Computed values

With PET-OMat-S (machine-learned potential), we obtain for the (11-20) surface of In2AlN3 [P-3m1] (9.4 Å film) a γ_surf of 1.40 J/m^2. Calculations on the (001) surface of MnPt3Cu [Cmcm] (3.9 Å film) with HSE12s (remark: not the ground state; doubtful: it includes the strain energy of another functional's geometry) yield a γ_surf of 1.88 J/m^2. Calculations on a (010)-oriented surface of orthorhombic ZnTiO3 (zinc metatitanate) [No. 36] (13.7 Å thick layer) with PBEsol yield a γ_surf of 0.51 J/m^2. With WC, we obtain for trigonal Ga6RhSr2(10-10) [No. 164] (20.8 Å thick layer) (remark: doubtful: it includes the strain energy of another functional's geometry) a γ_surf of 0.70 J/m^2. Calculations on orthorhombic Cd3STe2(010) [No. 44] (13.3 Å thick layer) with PBEsol yield a γ_surf of 0.26 J/m^2. With SevenNet-0 (machine-learned potential), we obtain for tetragonal Fe2GePY(100) [No. 107] (5.8 Å thick layer) a γ_surf of 1.48 J/m^2. Calculations on tetragonal AuTaW(100) [No. 129] (8.2 Å thick layer) with r2SCAN yield a γ_surf of 2.60 J/m^2. Calculations on monoclinic Ba6F2NO3(010) [No. 12] (5.9 Å thick layer) with SevenNet-0 (machine-learned potential) yield a γ_surf of 0.32 J/m^2.